Simulation summary

cubic Y2O3 in Ia-3, Ni on Y's site, charge -2, spin 1/2, on the Y site with 6 O at a mean 2.28 Å, about C1 symmetry, nucleus: O with 1 Ni at 2.01 Å and 3 Y at 2.21 to 2.31 Å, 2.01 Å from the atom with the most spin by HSE06 -> ¹⁷O HFC principal value A_ii (lowest in magnitude) 2.06 MHz, intermediate-magnitude principal value of the ¹⁷O hyperfine tensor 3.51 MHz, oxygen-17 hyperfine interaction tensor eigenvalue farthest from zero -6.68 MHz, core contribution to the ¹⁷O Fermi contact term 1.19 MHz
ordered Hf0.5Zr0.5O2 in Pc, W-H pair (W_Hf–H_i), polar orthorhombic phase, Hf and Zr in alternate (001) planes, charge -1, spin 1, about C1 symmetry, nucleus: O with 1 Hf at 2.03 Å and 2 Zr at 2.03 to 2.13 Å, 2.93 Å from the atom with the most spin by HSE06 -> ¹⁷O HFC principal value A_ii (lowest in magnitude) -5.18 MHz, intermediate-magnitude principal value of the ¹⁷O hyperfine tensor -5.22 MHz, oxygen-17 hyperfine interaction tensor eigenvalue farthest from zero -7.52 MHz, core contribution to the ¹⁷O Fermi contact term 0.28 MHz
tetragonal rutile tin dioxide, Tc replacing Sn (TcSn), charge 0, spin 3/2, about D2h symmetry, nucleus: O with 3 Sn at 2.06 Å, 4.26 Å from the atom with the most spin, mean of 8 alike by HSE06 -> ¹⁷O HFC principal value A_ii (lowest in magnitude) -0.32 MHz, intermediate-magnitude principal value of the ¹⁷O hyperfine tensor -0.38 MHz, oxygen-17 hyperfine interaction tensor eigenvalue farthest from zero -0.96 MHz, core contribution to the ¹⁷O Fermi contact term 0.07 MHz
α-alumina, Ga-vacancy pair (GaAl–VAl), charge 0, spin 3/2, about C1 symmetry, nucleus: O with 3 Al at 1.86 to 1.93 Å, 3.28 Å from the atom with the most spin by HSE06 (remark: a state with opposed spins is lower; the ground state is unsure) -> ¹⁷O HFC principal value A_ii (lowest in magnitude) 24.3 MHz, intermediate-magnitude principal value of the ¹⁷O hyperfine tensor 24.4 MHz, oxygen-17 hyperfine interaction tensor eigenvalue farthest from zero -96.9 MHz, core contribution to the ¹⁷O Fermi contact term 33.8 MHz